First-principles data

We ran DFT (PBEsol) on N diffusion in bulk fcc Rh (remark: the same calculation in r2SCAN missed its lab check) and found that its migration barrier of the interstitial N is 1.40 eV.
We ran r²SCAN+rVV10 on HBr on H-terminated diamond(100)-(2×1), one H per dimer atom (molecularly adsorbed at 0.99 per nm²) (remark: not checked against measurements) and found that its adsorption energy (negative if bound) is -0.18 eV.
When gaseous BeI (name: beryllium monoiodide) is calculated with ωB97M-V without VV10//ωB97X-D3(BJ), the dipole moment is 0.84 D.
We ran spin-polarized r²SCAN+rVV10 on geometries relaxed without spin on a shorted capacitor of polar (Pca21) Hf0.5Zr0.5O2 (001) between Ti-ended TiN(111) electrodes (8 cation planes thick, ordered alloy, rock-salt TiN strained to fit the film, abrupt single-domain model, polarization counted from cubic fluorite, with 1/6 O removed for each outermost cation at its top interface) (remark: not checked against measurements) and found that its energy difference between the polarities (polarized up minus down) is 0.13 J/m².
When perovskite SrTiO3 with 4 La for Sr and 4 Ga for Ti in 8 formula units (one quasi-random cell, stress-free, space group P1) is calculated with HSE06 on r²SCAN+rVV10 geometries (remark: not checked against measurements), the theoretical band gap is 4.1 eV.
When a short-circuited TaN(111)/GaN(0001)/TaN(111) capacitor with a wurtzite film and Ta-terminated electrodes (8 cation planes thick, rock-salt TaN strained to fit the film, single domain, at the interface that the polarization points toward) is calculated with r²SCAN+rVV10 (remark: not checked against measurements; an interface reacted; the film reconstructed here), the distance from the film's outermost cations to the electrode's first plane is 3.00 Å, the buckling of the electrode's first plane is 0.00 Å, the Bader charge of the nearer half of the electrode is 13.56 e/nm², the mean Bader charge of the film's outermost N is -1.63 e and the greatest height of the film's N beyond its outermost cations is 1.92 Å.
We ran r²SCAN+rVV10 on a polar o-phase (Pca21) ZrO2 (111) film with 5 layers of metal ions and vacuum on both sides (polar axis [001], NH occupying surface O sites at a coverage of 4 per 46 Å² on each face) (remark: not checked against measurements) and found that its effective coordination number in cation layer 1 (counted from the polarization's positive face) is 5.5, its effective coordination number in cation layer 2 (counted from the polarization's positive face) is 6.7, its effective coordination number in cation layer 3 (counted from the polarization's positive face) is 6.6, its effective coordination number in cation layer 4 (counted from the polarization's positive face) is 6.6 and its effective coordination number in cation layer 5 (counted from the polarization's positive face) is 5.9.
When loss of one H from BH2OC(CH3)(CHC(CH3)(O))* to form BHOC(CH3)(CHC(CH3)(O))* and H* on ruthenium (10-15) is calculated with RPBE//rev-vdW-DF2 (remark: not checked against measurements), the reaction energy (each species adsorbed separately) is -0.40 eV.
We ran HSE06-D3(BJ)//r²SCAN+rVV10 on an inhibitor layer of aniline (bound by aniline + OH* → C6H6N* + H2O) on amorphous SiO2 with 4.1 OH per nm² (1.45 nm² cell) (remark: r2SCAN+rVV10 missed its lab check on layers' densities and losses; one patch of a glass that a learned potential made; the slab has a lower form; this layer may not form) and found that its reaction energy per added molecule (from 0 to 0.7 per nm²) is -0.05 eV, its reaction energy per added molecule (from 0.7 to 1.4 per nm²) is -0.03 eV, its reaction energy per added molecule (from 1.4 to 2.1 per nm²) is -0.01 eV and its reaction energy per added molecule (from 2.1 to 2.8 per nm²) is 0.14 eV.
When gaseous Ni(EtCp)(OH)⁺ (doublet, cation of: (ethylcyclopentadienyl)(hydroxo)nickel) is calculated with ωB97X-D3(BJ), the Hirshfeld charge on the Ni atom is 0.41 e, the Hirshfeld charge on the ethylcyclopentadienyl ligand is 0.69 e, the Hirshfeld charge on the hydroxo ligand is -0.11 e, the Hirshfeld spin population on the Ni atom is 1.08, the Hirshfeld spin population on the ethylcyclopentadienyl ligand is -0.33 and the Hirshfeld spin population on the hydroxo ligand is 0.25.
When the gas-phase reaction MoO2Cl2 + NH3 → MoO2Cl(NH2) + HCl is calculated with r²SCAN-D4//PBE0-D3(BJ) (remark: not checked against measurements; the barrier from the reactants' complex may be much higher), the activation enthalpy at 298 K (one step, from separated reactants) is 59.6 kJ/mol.
We ran PBEsol in Quantum ESPRESSO on r²SCAN+rVV10 geometries on wurtzite AlN(0001) sandwiched between short-circuited Zr-terminated ZrB2(0001) electrodes (ferroelectric: 8 cation layers, single domain, electrodes: AlB2-type ZrB2 strained to the ferroelectric, interfaces: abrupt) (remark: not checked against measurements) and found that its out-of-plane electric field in the film (negative if it opposes the polarization) is 11.8 MV/cm.
We ran r²SCAN + T-matrix on the Ru_{B} defect in c-BAs (charge state +1) (remark: not checked against measurements) and found that its resonant phonon-scattering frequency is 3.1 THz.
We ran r2SCAN meta-GGA on the Sn_{B} defect in c-BP (charge state +1) and found that its on-site force constant of Sn (in any direction) is 23.1 eV/Å².
When the gas-phase reaction La(iBu)3 → La(iBu)2 + iBu is calculated with ωB97M(2)//PBE0-D3(BJ) (remark: not checked against measurements), the bond dissociation enthalpy at 298 K is 278.4 kJ/mol.
We ran rev-vdW-DF2//r²SCAN+rVV10 on RuO4/Ge(100)-p(2×2), clean surface with buckled dimers (coverage 0.78 per nm², reacted: its Ru on 1 Ge, 3 of its O on 1 Ge, 1 of its O on 2 Ge, inserted into a surface bond, and in the surface 2 Ge-Ge bonds opened) (remark: the same calculation in r2SCAN+rVV10 missed its lab check; other products may be lower) and found that its reactive adsorption energy from the gas (negative if exothermic) is -2.92 eV.